Simulation summary

r2SCAN run on Zr2SiSeS (space group P4/nmm, tetragonal) finished: magnetization M = 0.0 μB per atom
HSE06 run on Cu2InGaO4 (space group P-3m1, trigonal) finished: magnetization M = 0.0 μB per atom
r2SCAN run on Ti2IrAg2 (space group I4/mmm, tetragonal) finished: magnetization M = 0.0 μB per atom
r2SCAN run on Cs2BaSiO4 (space group C2/m, monoclinic) finished: magnetization M = 0.0 μB per atom
PBEsol run on Bi2Al4O9 (space group Pbam, orthorhombic) finished: magnetization M = 0.0 μB per atom
r2SCAN run on Lu2Mg3O6 (space group Fddd, orthorhombic) finished: magnetization M = 0.0 μB per atom
r2SCAN run on LaAg3O6 (space group P21/m) finished: magnetization M = 0.0 μB per atom
r2SCAN+U run on Li15CuNi4(PO4)8 (space group P1, triclinic) (remark: the magnetic order is undecided) finished: magnetization M = 0.0 μB per atom